K4CdAsP (space group R3m) | GGA-PBEsol (remark: doubtful) | static relative permittivity 8.6